Compound, Symmetry, Case, Method, Remark, Formation enthalpy [eV]
intermetallic PdIn, #191, "neutral Pd interstitial, in the indium-rich limit, using a cell of 36 atoms", SOGGA, doubtful: it includes the strain energy of another functional's geometry, 0.71
Sc4CNO2, #139, "neutral Sc vacancy (next to 2 C, 2 N and 2 O), 40-atom supercell, referenced to the pure elements", r2SCAN-L, doubtful: it includes the strain energy of another functional's geometry, 4.92
cristobalite-type germania, #92, "neutral Ge vacancy, in the germanium-rich limit, using a cell of 24 atoms", PBEsol, -, 11.43
SrRhGa6, P4/mmm, "neutral Sr vacancy, 32-atom cell, from the pure elements", PBEsol, -, 3.19